LaMg₄Ni₂ intermetallic [P4₂/mnm, tetragonal] was studied in r2SCAN, where its interband ε2 at 3 eV equals 8.8 and its interband ε2 at 5 eV equals 3.3.